Simulation summary

crystal; space group; method; computed E_g [eV]
RbHgGaF6; P312; DFT-HSE06; 5.2
SrAgSb; P-62m; DFT-HSE06; 0.0
AgV(SO4)2; C2/m; DFT-HSE06; 2.8
Li2EuGeSeS3; Cm; DFT-HSE06; 2.1